Calculated properties

r²SCAN gives Na3InF6 (Fm-3m) an electron effective mass of 0.58 electron masses. r²SCAN gives rhombohedral TlGeI3 (R3m, No. 160) an electron effective mass of 0.33 electron masses. GGA-PBEsol predicts that alumotantite (aluminum tantalate) ((001) biaxial strain, ε = -0.5%) (remark: doubtful) has an electron effective mass of 0.85 electron masses. LDA gives CsCdClI2 (Pmmm) (-0.5% biaxial strain in the (010) plane) (remark: doubtful) an electron effective mass of 0.23 electron masses.